First-principles data

Sr$_{3}$Pb$_{3}$N$_{2}$Bi$_{2}$ (space group P$\bar{3}$m1), at 1 GPa by mBEEF → V/N 27.5 Å^3/atom